Compound; Space group; System; Functional; Remark; Result
Cd2 Mg1 Se1 Te2; Imm2, orthorhombic; -; PBEsol; -; theoretical direct band gap 0.944 eV
Sn2 Ti1; I4/mmm, tetragonal; -; r²SCAN; -; ΔE_f -0.1 eV atom⁻¹
B1 In1 N1 P1; R3m, rhombohedral; at 5 GPa; HSEsol; -; cell volume per atom 13 Å3/atom
As3 Mg2 P1 Pb1 Sn1; P1, triclinic; -; PBEsol; -; "polycrystalline shear wave velocity 2.075 km s⁻¹; elastic Debye temperature θ_D 229.1 K"
Ag2 Pd1; P3̄m1, trigonal; -; PBEsol; doubtful; Fermi-surface average of v_F 7.875 10⁵ m/s
Hg2 I2 P1; P1̄, triclinic; -; rVV10; -; theoretical direct band gap 1.467 eV
In4Al2PBi5; P3m1; -; PET-OMAD-S (machine-learned potential); -; minimum optical phonon frequency ω_min at the Γ point (imaginary modes negative) 17.73 cm⁻¹
HfRuIrAl; F-43m; -; PET-OMat-S (machine-learned potential); -; cell volume per atom 15 Å3/atom